When Ag2ZnBr2I2 (space group P1, triclinic) is calculated with GFN1-xTB (tight binding), the Hill-averaged shear modulus GH is 6.22 GPa, the modulus of elasticity (Hill average) is 16.18 GPa, the Poisson's ratio from the Hill-averaged bulk and shear moduli is 0.301, the longitudinal acoustic velocity (polycrystalline average) is 2.115 km s⁻¹ and the speed of sound (shear waves, polycrystal) is 1.129 km s⁻¹.